Computed values

Q: What does SevenNet-l3i5+D3(BJ) (machine-learned potential) give for a Rb_i^0 center in hexagonal rubidium hexafluorogermanate (space group #186) (relative to the pure elements, supercell of 36 atoms)?
A: The defect formation energy is -1.13 eV.

Q: What does HSE06 give for BaSiF6 (space group Fm-3m)?
A: The computed smallest direct gap is 9.043 eV.

Q: What does r2SCAN give for AlGa2InIrCa (space group #51)?
A: The lattice constant a is 7.845 Å, the lattice constant b is 4.146 Å and the lattice constant c is 7.149 Å.

Q: What does LDA give for Zn2CdMgTe4 (space group #160)?
A: The computed smallest direct gap is 0.848 eV.

Task: estimate the HSE06+D3(BJ) result for a S_As center in rhombohedral arsenic(III) telluride (sublattice concentration 1/14).
Answer: computed widest gap near the Fermi level 0.645 eV and computed gap between filled and empty levels 0.000 eV
Experiment gives undoped As2Te3 (amorphous) an optical gap of 0.83 eV (298 K, Tauc gap).

Task: estimate the r2SCAN result for a (100) slab of Cu5Au2Pd4 (space group #12) (film 6.4 angstroms in thickness) (remark: doubtful).
Answer: density of states within about 0.2 eV of the Fermi level 0.446 states/eV per atom

Q: What does PBEsol give for a Cu_Mg center in antiperovskite Co3MgC (12.5% Cu substitution)?
A: The density of states within about 0.4 eV of the Fermi level is 0.982 states/eV per atom, the spin polarisation near the Fermi level is -30.92 %, the net spin moment of the cell is 9.068 μB and the largest spin moment on one atom is 0.446 μB.

Q: What does PET-OMAD-S (machine-learned potential) give for a (010) slab of Nb2ZrC3 (space group #71) (film 6.8 angstroms in thickness)?
A: The surface energy is 1.67 J/m².